Zr3Nb2Ga3 (P63/mcm), Cd substituting for Ga, 1 in 12 / DFT-PBEsol / density of states within about 0.4 eV of the Fermi level 0.705 states/eV per atom
NbHf$_3$N$_4$ (Pm$\bar{3}$m), substitutional Zr impurity at the Hf site (Zr$_{Hf}$), 16.7% Zr doping / AM05 / density of states within about 0.4 eV of the Fermi level 0.387 states/eV per atom
In2Al2N3P (Pmm2), Ge substituting for N (site 1 of 3), 8.33% Ge / DFT-PBEsol / density of states within about 0.4 eV of the Fermi level 0.117 states/eV per atom
SnPbTe$_2$ (Pmma) / DFT-PBE / density of states within about 0.4 eV of the Fermi level 0.125 states/eV per atom